DFT results

According to r2SCAN with half a core hole, an O atom (neighbours Ga at 1.81 Å (which has 3 O), Ga at 1.91 Å (4 O), In at 2.22 Å (5 O); 3.14 Å from the defect) at an O vacancy (charge +2; the missing O was bonded to 1 In and 1 Ga; nearest metals In at 2.4 Å, Ga at 2.5 Å, In at 3.0 Å, Ga at 3.3 Å and Zn at 3.3 Å) in amorphous InGaZnO4 with a low mass density of 4.75 g cm⁻³ (broadening of 1 eV, energy axis shifted so the ZnO peak matches experiment) (remark: not checked against measurements; a learned potential made the glass; includes a lasting rearrangement of the glass) has a peak cross-section of the O K-edge absorption (1st of 4 peaks) of 1.28 Mb, a peak cross-section of the O K-edge absorption (2nd of 4 peaks) of 0.84 Mb, a peak cross-section of the O K-edge absorption (3rd of 4 peaks) of 0.66 Mb and a peak cross-section of the O K-edge absorption (4th of 4 peaks) of 0.52 Mb.
At the r2SCAN+rVV10 level, polar orthorhombic Hf0.5Zr0.5O2 (space group 29) with a cation-site Sn fraction of 6.25% (in-plane lattice fixed to the polar phase's (001) plane at 0% biaxial strain, most stable orientation of this phase, one Hf15Zr15Sn2O64 special quasirandom structure) shows a volume per cation site of 33.51 Å³ and a mean in-plane stress (positive if tensile) of 0.0 GPa.
At the r2SCAN meta-GGA level, the vacancy-P pair (V_{Ge}–P_{Ge}) in zinc-blende Si0.5Ge0.5 (atomically ordered alloy, net magnetization 1 μB/cell (q = 0), 0 μB/cell (q = -1)) (remark: the same atoms are lower as another defect; it has rearranged away from the named sites; a lower electronic state was found; the carrier changes its orbital on the way; one vibration describes it poorly; from an extrapolated curve; such barriers missed their lab check, and real ones can be far lower) shows a Marcus capture barrier (hole capture at charge -1) of 0.05 eV.
At the r2SCAN meta-GGA level, an In atom (bonded to 5 O; to 6 O without the defect; 3.86 Å from the defect) at an O vacancy holding one H (charge -1; as H on metal; the missing O was bonded to 1 In and 2 Zn; nearest metals Zn at 1.6 Å, Zn at 1.8 Å, In at 1.8 Å, Zn at 2.8 Å and In at 2.9 Å) in amorphous In-Ga-Zn oxide (In:Ga:Zn = 1:1:4) (remark: not checked against measurements; a learned potential made the glass; metals trap two of the electrons, and in HSE06 such forms are almost never as stable as charge +1; without the cell's charged background, about 0.2 eV higher per unit of positive charge; with the core hole its sign may differ) shows an initial-state In 1s binding-energy shift (relative to its element's mean in the defect-free film) of 0.04 eV and an initial-state In 1s binding-energy shift (relative to the same atom without the defect) of -0.02 eV.
At the r2SCAN meta-GGA level, S on O's site next to a vacancy of O in β-Ga2O3 [C2/m] (on the O site with 3 Ga neighbours at a mean 1.91 Å and the O site with 4 Ga neighbours at a mean 2.01 Å, net spin 0 μB at charge +2 and 1 μB at charge +1, in a metastable form at charge +1) (remark: one charge is never the lowest (negative U); one charge would lose its carrier to a band; the host also self-traps holes; from an extrapolated curve; such barriers missed their lab check, and real ones can be far lower) shows a classical capture barrier from the configuration-coordinate curves (hole capture at charge +1) of 0.94 eV and a Marcus capture barrier (hole capture at charge +1) of 2.19 eV.
According to r2SCAN meta-GGA, Sb at the coincidence interface of Mo(110) with β-Si3N4(0001) (substituting for Mo 1.2 Å from the interface plane, one solute atom per 1.05 nm², matched at 15:2 surface cells, rotated by 19.5°, Si3N4 strained by 3.6% and 1.5%) (remark: not checked against measurements; an idealized interface, with no sites tried inside the Si3N4) has a segregation energy from a substitutional site in bulk Mo (negative if bound) of -0.39 eV.
At the ωB97X-D3(BJ) level, gaseous Cu(P(CH3)3)(NH2NH) shows a dipole moment of 5.61 D.
At the DFT (PBEsol) level, the band of the symmetric C-H stretch of CH3 bonded to Si (3 modes per cell) at the reacting site after the step SiMe3(NMe2) → SiMe3* + NMe2* on GaAs(110) (bare) (1.4 nm² per periodic cell) (remark: not checked against measurements; the product may have lower forms) shows an infrared intensity (per cell, field normal to the surface) of 2.6 km/mol.
According to r2SCAN+rVV10, a freestanding Hf0.5Zr0.5O2 membrane with (101) faces and 3 cation layers, derived from the tetragonal P42/nmc polymorph (indexed on a 3.6 × 3.6 × 5.2 Å cell, Hf and Zr in alternate planes, in-plane lattice relaxed, with areas as cut, bare) (remark: not checked against measurements) has an effective coordination number in cation layer 1 (counted from the face with the higher vacuum level) of 6.6, an effective coordination number in cation layer 2 (counted from the face with the higher vacuum level) of 7.0 and an effective coordination number in cation layer 3 (counted from the face with the higher vacuum level) of 6.6.
According to DFT (PBEsol), one Bi adatom at the A step of Pd(111), the step with a square microfacet has an energy at the step's foot relative to the terrace of -0.906 eV.
According to r2SCAN meta-GGA, Be on Ga's site next to a vacancy of As in CuAu-I ordered InGaAs2 [P-4m2] (In and Ga in alternate (001) planes (the real alloy is mostly random), charge +2, Cs symmetry, atom: the defect's Be, with 3 As as neighbours) has a single-atom (Einstein) wavenumber (stiffest axis, with all other atoms held) of 523 cm-1, a single-atom (Einstein) wavenumber (middle axis, with all other atoms held) of 508 cm-1 and a single-atom (Einstein) wavenumber (softest axis, with all other atoms held) of 296 cm-1.
At the r2SCAN meta-GGA level, a Ga atom (bonded to 5 O at 1.88 to 2.03 Å) in Ga-Zn-O in the amorphous phase (Ga:Zn at. ratio 5:1) (quenched structure 8, no defects) (remark: such values missed their lab check; a learned potential made the glass) shows a quadrupole coupling C_Q of ⁷¹Ga of 7.5 MHz and a field-gradient asymmetry η of 0.41.
According to HSE06 hybrid DFT, the vacancy-F pair (V_{Mg}–F_{O}) in MgO [Fm-3m, cubic] (charge +1, spin 1, about Cs symmetry, nucleus: O with 6 Mg at 2.08 to 2.14 Å, 5.11 Å from the atom with the most spin, mean of 2 alike) (remark: HSE06, which gave the structure, may spread the hole too far) has a net p spin on the atom (in its PAW sphere) of 0.026 electrons.
According to r2SCAN meta-GGA, Li_i at the (0001) single Shockley SF (4,2) in SiC [P63mc, hexagonal] (6H polytype, Zhdanov symbol read towards the Si-terminated face, charge state q = +1) (remark: not checked against measurements) has a segregation energy (on the lowest site near the fault's middle, negative if bound, from the side of the polar fault on which the guest's energy is lower) of 0.000 eV.
According to ωB97X-D3(BJ), gaseous IrH(CH3)Cp has a dipole moment of 3.08 D.
According to r2SCAN meta-GGA, Pca21 Al:ZrO2 (12.5% Al on the cation sublattice, 3.12% compensating V_O on the O sublattice, dopants filling adjacent (001) cation planes in sequence) (homogeneous switching, Pca2_1 → Pbcm → Pca2_1 with O crossing the cation planes, stress-free Zr28Al4O62 cell) (remark: the same calculation in r2SCAN+rVV10 missed its lab check; the polar phase is strongly distorted; real films switch at far lower fields) has an intrinsic coercive field from the path's steepest slope (forward) of 15.5 MV/cm and an intrinsic coercive field from the path's steepest slope (backward) of 15.5 MV/cm.